DFT results

## hexagonal NbRuN2 in P-6
LDA results
remark: doubtful: it includes the strain energy of another functional's geometry
E_f: -0.86 eV atom⁻¹

## Sn3N4 in I-43d
GGA-PBEsol results
conduction-band effective mass: 0.09 m_0